| formula | space group | system | theory | result |
|---|---|---|---|---|
| AuGaTe2 | R-3m | at 4 GPa | PBE | DOS within ~0.2 eV of E$_{F}$ 0.479 states/eV per atom; Fermi velocity averaged over the Fermi surface 8.704 10⁵ m/s |
| Nb1 V1 Zn6 | P4/mmm, No. 123 | ε$_{biax}$ = +1.5% in the (001) plane | PBE | DOS within ~0.2 eV of E$_{F}$ 0.455 states/eV per atom; strain energy per atom 3.119 meV atom⁻¹; mean in-plane stress (negative in compression) 2.648 GPa |
| V4CN3 | P3m1 | -0.75% uniaxial strain along [11-20] | PBE | DOS within ~0.2 eV of E$_{F}$ 0.753 states/eV per atom; strain energy per atom 0.199 meV atom⁻¹; uniaxial stress σ (positive in tension) -0.851 GPa |
| ordered Ta$_{0.5}$Nb$_{0.5}$S$_{1.5}$Se$_{0.5}$ | P3m1, No. 156 | ε$_{biax}$ = -0.8% in the (0001) plane | optB88-vdW | DOS within ~0.2 eV of E$_{F}$ 0.839 states/eV per atom |
| Be1 Cu3 O4 | P3m1, No. 156 | - | PBEsol | DOS within ~0.2 eV of E$_{F}$ 0.776 states/eV per atom; spin polarisation in the vicinity of the Fermi level -1.79 %; maximum local spin moment 0.216 Bohr magnetons |
| damiaoite (PtIn$_{2}$) | - | at 2 GPa | PBEsol | DOS within ~0.2 eV of E$_{F}$ 0.373 states/eV per atom; Fermi velocity averaged over the Fermi surface 11.53 10⁵ m/s |
| Co3 Pt1 Si2 Sn2 | Pm, No. 6 | - | LDA | DOS within ~0.2 eV of E$_{F}$ 0.573 states/eV per atom |
| Ni2AuSn | Cmcm | +2.4% uniaxial strain along [100], other dimensions held | PBE | DOS within ~0.2 eV of E$_{F}$ 0.564 states/eV per atom |
| Cd2 Zr1 | I4/mmm, No. 139 | ε$_{biax}$ = -1.5% in the (001) plane | LDA | DOS within ~0.2 eV of E$_{F}$ 0.630 states/eV per atom; Fermi velocity averaged over the Fermi surface 5.596 10⁵ m/s |
| TiSi | Cmmm | +2% uniaxial strain along [001] | PBEsol | DOS within ~0.2 eV of E$_{F}$ 0.562 states/eV per atom; Fermi velocity averaged over the Fermi surface 4.656 10⁵ m/s; strain energy per atom 2.889 meV atom⁻¹; uniaxial stress σ (positive in tension) 3.490 GPa |
| Cl1 N1 Zr2 | P$\bar{6}$m2, No. 187 | ε$_{biax}$ = +2.4% in the (0001) plane | PBE | DOS within ~0.2 eV of E$_{F}$ 0.445 states/eV per atom; Fermi velocity averaged over the Fermi surface 3.557 10⁵ m/s; strain energy per atom 17.69 meV atom⁻¹; mean in-plane stress (negative in compression) 7.534 GPa |
| Ag1 O3 W1 | Pm$\bar{3}$m, No. 221 | - | PBE | DOS within ~0.2 eV of E$_{F}$ 0.223 states/eV per atom; G$_{Hill}$ 67.43 GPa; Young's modulus (Voigt–Reuss–Hill average) 183.9 GPa; C$_{11}$ 424.8 GPa; C$_{12}$ 124.2 GPa; C$_{44}$ 36.76 GPa |